First-principles data

Calculations on Pt_Al in wurtzite AlN (No. 186) (charge -2, spin 1/2, about C1 symmetry, nucleus: N with 3 Al at 1.80 to 1.84 Å and 1 Pt at 2.06 Å, 2.06 Å from the atom with the most spin) with r2SCAN on HSE06 geometries yield an e²Qq/h (¹⁴N) of 1.77 MHz and a net spin within the atom's Voronoi cell of 0.068 electrons.